DFT results

r²SCAN+D4, averaged at 300 K gives tetragonal BiOBr (P4/nmm) a ⟨mh*⟩ of 1.24 m₀.